Simulation summary

LDA on r2SCAN+rVV10 geometries run on polar o-phase (Pca21) HfO₂ (010) film with 6 layers of metal ions and vacuum on both sides, polar axis c, with 1 NH3 taken up on each face per 26 Å² cell (remark: not checked against measurements) finished: surface energy per unit area (mean of both faces, relative to the crystal and free NH3 at 0 K) = 1.02 J/m², ΔE vs. bulk m-phase (P21/c) and free NH₃ at 0 K = 327.5 meV per cation, parent bulk phase energy with the monoclinic (P21/c) bulk set to zero = 48.6 meV per cation, adsorption energy per NH₃ relative to the bare film (negative if favorable) = -1.828 eV
PBEsol on r2SCAN+rVV10 geometries run on substrate-free Hf₀.₅Zr₀.₅O₂ film 8 cation layers thick, cut parallel to the (110) plane of the monoclinic P21/c crystal, Hf and Zr in alternate planes, with 4 H2O taken up on each face per 38 Å² cell (remark: the same calculation in r2SCAN+rVV10 missed its lab check) finished: surface energy per unit area (mean of both faces, relative to the crystal and free H2O at 0 K) = -0.70 J/m², adsorption energy per H₂O relative to the bare film (negative if favorable) = -1.284 eV
one-shot HSE06 on r2SCAN+rVV10 orbitals and geometries run on freestanding ZrO₂ membrane with (110) faces and 4 cation layers, derived from the tetragonal P42/nmc polymorph, indexed on a 3.6 × 3.6 × 5.2 Å cell, in-plane lattice relaxed, with areas as cut, bare, held to its symmetry (remark: not checked against measurements; keeps its phase only while its symmetry is held) finished: surface energy per unit area (mean of both faces) = 1.91 J/m², ΔE vs. bulk monoclinic (P21/c) = 886.6 meV per cation